{"formula": "cubic NaPbFe2O6", "sg": "Fm-3m", "case": "double counting: following, kelvin: 600", "xc": "PBEsol+DMFT at 600 K, paramagnetic", "theoretical paramagnetic-phase band gap from dynamical mean-field theory [eV]": 0.0, "largest screened local moment along one axis from paramagnetic DMFT [Bohr magnetons]": 3.3, "largest unscreened (instantaneous) local moment along one axis within DMFT [Bohr magnetons]": 3.51}
{"formula": "Ca3Mn4Si4", "sg": "I4/mmm", "case": "double counting: fixed, kelvin: 600", "xc": "PBEsol+DMFT at 600 K with a fixed double counting, paramagnetic", "theoretical paramagnetic-phase band gap from dynamical mean-field theory [eV]": 0.0, "largest screened local moment along one axis from paramagnetic DMFT [Bohr magnetons]": 3.1, "largest unscreened (instantaneous) local moment along one axis within DMFT [Bohr magnetons]": 3.35}